Calculated properties

formula, symmetry, functional, remark, formation energy from the elements [eV per atom]
ordered Ge2BiTa0.5Nb0.5O6, P1, rev-vdW-DF2, -, -1.78
ordered PbCdS1.5Te0.5, Cm, PBEsol, -, -0.46
ordered Li2BeSn0.75Ge0.25, P-43m, r2SCAN, -, -0.22
NbVO5, Pnma, HSE06, -, -2.62
Sr2Ag2Ge, C2/c, LDA, doubtful: it includes the strain energy of another functional's geometry, -0.38
Sr5Mg, R32, PET-OMAD-S (machine-learned potential), -, 0.04
RbKTlFeO4, I-4, HSE06, not the ground state, -1.33
Hf2BC3, Imm2, r2SCAN, -, -0.18
La2Cu2O5, Pbam, TM, doubtful: it includes the strain energy of another functional's geometry, -2.26
K3BP2, C2/c, PET-OMat-S+D3(BJ) (machine-learned potential), -, -0.42
Pd7Sn8, P2/m, N12, doubtful: it includes the strain energy of another functional's geometry, -0.56
NiPt3Ge2, Pmc21, LDA, doubtful: it includes the strain energy of another functional's geometry, -0.31
ordered InTe0.125S0.25Se0.625, Pm, rVV10, -, -0.48
InAl2P2As, I-4m2, r2SCAN+D4, -, -0.56
RbSbTe2, R3m, PBEsol, -, -0.50
TaNbRu3Co3, P-4m2, rSCAN, doubtful: it includes the strain energy of another functional's geometry, -0.08
Fe5Mn2Ni5, C2/m, PBEsol, doubtful, 0.01
Ni3Pd3C2, C2, HSE06, -, 0.14
Ag6ZrSnSe8, Amm2, PBEsol, -, -0.25
Pd8AuSn6, R-3, r2SCAN, doubtful: it includes the strain energy of another functional's geometry, -0.40
HfVSe3Te, Pm, r2SCAN+D3(BJ), -, -1.04
Y2Zr2N3, C2/m, r2SCAN+D3(BJ)-ATM+SOC, doubtful: it includes the strain energy of another functional's geometry, -1.73
AgSbSe3, C2/m, HSE06, doubtful: it includes the strain energy of another functional's geometry, -0.11
ZrTaSnSe6, Cm, TM, doubtful: it includes the strain energy of another functional's geometry, -0.86